{"compound": "4H-silicon carbide", "space_group": "P6₃mc, hexagonal", "system": "N_C-Si_C, 4H polytype, charge 0, spin 1/2, on the hexagonal site of C and the quasi-cubic site of C, about Cs symmetry, nucleus: Si with 4 C at 1.88 Å, 4.92 Å from the atom with the most spin", "method": "r2SCAN on HSE06 geometries", "remark": "this charge is never the stable one; the isotropic part lacks core polarization", "isotropic part of the ²⁹Si hyperfine tensor [MHz]": -33.4, "silicon-29 dipolar hyperfine coupling constant (A∥ − A_iso)/2 [MHz]": -0.07}